DFT results

an antiparallel bilayer of WS2 on MoS2 in AbA CbC stacking, sites lettered from the bottom, anions in capitals, strained to a common lattice, in an applied vertical field D/ε0, positive upward, atoms held fixed
functional: rev-vdW-DF2
remark: not checked against measurements
energy relative to AbA BaB stacking at 2 V/nm: 17.85 meV per unit cell